r²SCAN gives the Co interstitial (Coᵢ) in zirconium titanium nitride ZrTi₄N₆ in Cmcm a Co–host binding energy for a single guest atom of -1.51 eV, a relaxation volume of one Co interstitial of 8.5 Å3 and a M_tot(host cell + one Co atom) − M_tot(host cell) of 0.00 μB.
r²SCAN gives the Co interstitial (Coᵢ) in iridium germanide IrGe₄ in P3₁21 a Co–host binding energy for a single guest atom of -0.94 eV, a relaxation volume of one Co interstitial of 8.9 Å3 and a M_tot(host cell + one Co atom) − M_tot(host cell) of 0.00 μB.